Compound; System; Theory; Minimum Mn-Mo internuclear distance [Å]; QTAIM (Bader) atomic charge of the Mn solute [e]; GB expansion along the plane normal, referenced to the clean GB [Å]
Mn at the Σ3 (112)[1-10] symmetric tilt grain boundary (coherent twin) in bcc Mo; substituting for Mo, 2.74 solute atoms per nm²; r²SCAN; 2.68; 0.24; -0.05